{"formula": "polar orthorhombic (Pca21) HfO2 with Ce on 6.25% of the cation sites", "case": "(111) film at +1% biaxial strain, one quasi-random Hf30Ce2O64 cell", "xc": "r2SCAN", "remark": "not checked against measurements", "average clamped static dielectric constant": 24.0, "clamped out-of-plane dielectric constant of the film (static)": 23.2, "mean high-frequency relative permittivity": 4.85, "static relative permittivity ε_r along the long axis a at constant strain": 20.8, "static dielectric constant along b at fixed strain": 26.2, "static dielectric constant along the polar c axis at fixed strain": 24.9}
{"formula": "O-deficient, Ca-doped monoclinic Hf0.5Zr0.5O2 (P21/c), 3.12% of cation sites holding Ca and 1.56% of O sites empty for charge neutrality", "case": "polar-phase (111) in-plane lattice, ε_∥ = +3%, this phase in its lowest-energy epitaxial orientation, single quasirandom Zr16Hf15CaO63 supercell", "xc": "LDA", "remark": "not checked against measurements", "average clamped static dielectric constant": 19.5, "static permittivity normal to the film at fixed strain, with its long axis at about 55° to the film's normal, its twofold axis at about 55° to the film's normal and the normal within its obtuse angle": 19.9, "mean high-frequency relative permittivity": 5.21, "ε_min^S (static, smallest principal value)": 16.1, "intermediate principal static κ at fixed strain": 20.6, "highest principal component of the static clamped-strain permittivity": 21.8}